[r2SCAN] Ag4Cu, (001) film, about 11 Å thick ({103} on the underlying tetragonal axes): density of states N(E) averaged over approximately EF ± 0.2 eV = 0.285 states/eV per atom